Calculated properties

r²SCAN gives YbClF (space group P4/nmm) an isochoric specific heat at 298 K of 0.305 J/(g K).

r²SCAN+U predicts that WTaCa2O6 (space group P21/c) (at a temperature of 600 K) has a median free path (heat carriers) of 15 nm, a median speed (heat carriers) of 3.1 km/s and a median lifetime (heat carriers) of 4.4 ps.

r²SCAN gives Sm2O2S (space group P-3m1) (at 300 K) a lattice thermal conductivity of 14 W/(m K), an isotopically pure lattice thermal conductivity of 15 W/(m K), a lattice thermal conductivity in 100 nm grains of 7.9 W/(m K), a lattice thermal diffusivity of 7.2 mm²/s, an isochoric heat capacity of 2.00 MJ/(m³ K) and a heat capacity weighted anharmonic linewidth percent of frequency of 1.1.

r²SCAN predicts that Y6Ca2BaO12 (space group P-6) has a strongest Raman line of 165 cm-1, a strongest Raman line percent of area of 21, a strongest Raman line efficiency of 53 ×10⁻⁹ per cm per sr, a total Raman efficiency of 250 ×10⁻⁹ per cm per sr and a mean electronic permittivity of 3.92.

r²SCAN gives TaRhSn (space group F-43m) a strongest infrared line of 223 cm-1, a strongest infrared line's intensity of 1051 km/mol, a total infrared intensity of 1254 km/mol and a highest polar longitudinal frequency of 260 cm-1.

HSE06+SOC predicts that electron carriers in AlCo2Ta2Sb (space group I-42d) has a Seebeck coefficient at 600 K (doping 1e+18 per cm³) of -669 μV/K, a Seebeck coefficient at 600 K (doping 1e+19 per cm³) of -471 μV/K, a Seebeck coefficient at 600 K (doping 1e+20 per cm³) of -277 μV/K and a Seebeck coefficient at 600 K (doping 1e+21 per cm³) of -112 μV/K.

HSE06+SOC predicts that electron carriers in PtRb3H5 (space group P4/mbm) has a highest power factor over relaxation time (300 K) of 16 ×10¹⁰ W/(m K² s), a highest power factor over relaxation time (600 K) of 30 ×10¹⁰ W/(m K² s) and a highest power factor over relaxation time (900 K) of 38 ×10¹⁰ W/(m K² s).

HSE06+SOC predicts that holes in Sc3RbF10 (space group Pmma) has a Seebeck coefficient at 600 K (doping 1e+18 per cm³) of 794 μV/K, a Seebeck coefficient at 600 K (doping 1e+19 per cm³) of 596 μV/K, a Seebeck coefficient at 600 K (doping 1e+20 per cm³) of 397 μV/K and a Seebeck coefficient at 600 K (doping 1e+21 per cm³) of 192 μV/K.

r²SCAN predicts that W3Se2S4 (space group P3m1) has a powder d of 3.52 pm/V, a largest d with pump and harmonic polarised alike of 4.97 pm/V and a Miller ratio of 0.004 pm/V.

r²SCAN+rVV10 and r²SCAN predicts that CaBa2As2 (space group P21/c) has a mean longitudinal polar phonon of 19 meV.

r²SCAN gives CrLa2O6 (space group C2/c) an electronic permittivity of 4.56, an ionic permittivity of 12.4, a refractive index of 2.13, a birefringence of 0.030, a reflectance below the gap of 0.131 and an electronic polarisability of 16.6 Å³ per formula unit.

r²SCAN predicts that AuSc3O6 (space group P-1) (at 600 K) has a lattice thermal conductivity of 3.9 W/(m K), an isotopically pure lattice thermal conductivity of 3.9 W/(m K), a lattice thermal conductivity in 100 nm grains of 3.2 W/(m K), a lattice thermal diffusivity of 1.2 mm²/s, an isochoric heat capacity of 3.35 MJ/(m³ K) and a heat capacity weighted anharmonic linewidth percent of frequency of 5.3.